DFT results

Calculations on ScGaS3 [Cmc21] with r2SCAN meta-GGA yield an E_form of -1.50 eV atom⁻¹.